Simulation summary

| formula | space group | case | method | remark | result |
|---|---|---|---|---|---|
| MoAs2 | C2/m, no. 12 | +2.4% biaxial strain parallel to (001) | PET-OMAD-S (machine-learned potential) | - | energy relative to the unstrained cell 13.61 meV/atom; mean in-plane stress, positive in tension 5.291 GPa |
| ZrCu3S4 | P-43m | -1.5% biaxial strain in the (001) plane, other dimensions held | DFT (PBEsol) | - | density of states within about 0.2 eV of the Fermi level 0.909 states/eV per atom; energy relative to the unstrained cell 3.711 meV/atom; mean in-plane stress, positive in tension -1.616 GPa |
| In4Al3P4Bi3 | R3m | - | DFT (PBEsol) | - | calculated band gap 0.00 eV |
| CdSnO3 | R-3, no. 148 | lattice fixed to that of MgSnO3 | DFT (PBEsol) | - | shear modulus (Hill average) 47.80 GPa; Young's modulus (Hill average) 134.1 GPa; elastic constant C11 396.9 GPa; elastic constant C12 281.0 GPa; elastic constant C13 191.0 GPa |
| Mg6Cd2Zn4Te3Se9 | Pm, no. 6 | lattice fixed to that of Mg6Cd2Zn4Te3S9 | DFT (PBEsol) | - | median energy of the optical transitions 5.102 eV |
| TiNbGe2Si2 | F222, no. 22 | - | DFT (PBEsol) | - | bulk modulus 156 GPa |
| AgCu4CoSn2 | Pmm2 | - | DFT (r2SCAN) | doubtful: the cells may be in different spin or electronic states, so their differences needn't come from the stated change | magnetic moment 0.21 μB/atom |
| Pd2Co3Pt2Ni | I-4m2, no. 119 | -0.75% biaxial strain parallel to (100) | DFT (r2SCAN) | - | spin polarisation near the Fermi level -64.61 %; largest spin moment on one atom 2.237 μB; mean in-plane stress, positive in tension -1.635 GPa |